We ran PBE0-D3(BJ)//ωB97X-D3(BJ) on gaseous Rh(N2) (name: (dinitrogen)rhodium) (remark: not checked against measurements) and found that its ionisation energy (vertical) is 7.41 eV, its adiabatic ionization energy is 7.37 eV, its vertical electron affinity (VEA) is 0.70 eV, its adiabatic electron affinity is 0.88 eV and its vertical detachment energy of the anion is 0.94 eV.

We ran r²SCAN+rVV10 on a Cl atom (in Cl2H2HfN; bonded to Hf; accepting an H bond from N; one of 2 alike) of the adsorbed product of the step N-HfCl3* + NH3 → N-HfCl2(NH2)* + HCl (earlier: HfCl4 binds at N-H and loses Cl as HCl) on β-Si3N4(0001) with 6.0 NH2 and 6.0 NH per nm² (coverage 0.67 per nm²) (remark: the product may have lower forms) and found that its bond length d(Cl-Hf) is 2.54 Å, its H···acceptor distance of the hydrogen bond accepted from N is 2.30 Å and its vertical offset Δz from the highest non-H atom of the pre-adsorption surface is 2.5 Å.